Calculated properties

* SrH2 (space group Fm-3m): DFT-PBE electron effective mass m* 0.50 m₀
* NaSbF6 (space group Fm-3m): DFT (LDA) electron effective mass m* 0.83 m₀